Calculated properties

## KNaHOCl (Pm)
PBEsol results
remark: doubtful
hole effective mass (harmonic mean over directions): 2.908 mₑ

## Ag2LuGaSe2Te2 (C2)
r2SCAN results
hole effective mass (harmonic mean over directions): 0.711 mₑ

## CdMgSi2As4 (I-4)
PBEsol results
hole effective mass (harmonic mean over directions): 0.199 mₑ
polycrystalline shear modulus in the Voigt-Reuss-Hill approximation: 29.67 GPa
Young's modulus E in the Hill approximation: 77.23 GPa
elastic constant C11: 98.58 GPa
elastic constant C12: 48.99 GPa

## LiRbTeF6 (P312)
HISS results
remark: doubtful
hole effective mass (harmonic mean over directions): 6.795 mₑ

## GaAlBaB2O7 (R3)
MGGAC results
remark: doubtful
hole effective mass (harmonic mean over directions): 6.134 mₑ

## AlBi2Ca2BO8 (Cm)
r2SCAN-L results
remark: doubtful
hole effective mass (harmonic mean over directions): 3.040 mₑ

## Al3SbS4Se2 (Cm)
r2SCAN results
hole effective mass (harmonic mean over directions): 1.081 mₑ

## MgAu2Sr2O2Se2 (I4/mmm)
r2SCAN+D3(BJ)-ATM results
hole effective mass (harmonic mean over directions): 0.365 mₑ